DFT results

rev-vdW-DF2 predicts that the band of the O-H stretch of hydrogen-bonded OH bonded to Hf and Si (one mode per cell) at the reacting site after the step O-HfCl3* + H2 → O-HfHCl2* + HCl (earlier: HfCl4 binds at O-H and loses Cl as HCl) on α-cristobalite SiO2(101) with 4.9 single silanols per nm² (1.6 nm² cell) (remark: not checked against measurements; the product may have lower forms) has an IR band intensity per simulation cell (electric field along the surface normal) of 1.0 km/mol.

PBEsol gives the band of the C-C stretch of CH2 bonded to C and Si (mixed with the C-C stretch of CH3 bonded to C; rock of CH3 bonded to C; the lower in wavenumber of 2 such; one mode per cell) at the reacting site after the step Si-H* + Si(nPr)Cl3 → Si-Si(nPr)Cl2* + HCl on hydrogen-terminated silicon (100)-(2×1) with one hydrogen atom at each end of every dimer (1.2 nm² cell) (remark: not checked against measurements; the product may have lower forms) an IR band intensity per simulation cell (electric field along the surface normal) of 0.5 km/mol.